First-principles data

Y4PSb3 (space group Cmmm, no. 65) / mBEEF / E_f -1.39 eV atom⁻¹
Ge5C3 (space group P-4m2, no. 115) / rSCAN (remark: doubtful: it includes the strain energy of another functional's geometry) / E_f 1.11 eV atom⁻¹
YLiO2 (space group P63/mmc) / MACE-MPA-0 (machine-learned potential) / E_f -2.97 eV atom⁻¹
SnSi7C8 (space group F-43m) / PET-OMAD-S (machine-learned potential) / E_f -0.07 eV atom⁻¹
Ti4SiC2Sb (space group P-6m2) / LDA / E_f -0.82 eV atom⁻¹
BeHg4S3Te2 (space group R3m, no. 160) / r²SCAN+D3(BJ) / E_f -0.19 eV atom⁻¹
WCu2 (space group P6/mmm) / HSE06 / E_f 0.54 eV atom⁻¹
InGa3N3As (space group P3m1) / RPA@r²SCAN / E_f -0.17 eV atom⁻¹
CdHg3Te4 (space group R3m, no. 160) / optB88-vdW / E_f -0.16 eV atom⁻¹
K2MgGeCl6 (space group R-3, no. 148) / PBEsol / E_f -1.64 eV atom⁻¹
Ti5S2Se6Te2 (space group P3m1) / rVV10 / E_f -1.07 eV atom⁻¹
AlScCu2O2Te2 (space group P4mm, no. 99) / PBEsol / E_f -1.36 eV atom⁻¹